First-principles data

HfZrSe$_4$ [R$\bar{3}$m, No. 166], +1.5% (0001) biaxial strain; PBE; theoretical band gap 0.00 eV
LaYSc$_2$O$_6$ [R32, No. 155]; SevenNet-0 (machine-learned potential); formation energy -3.51 eV/atom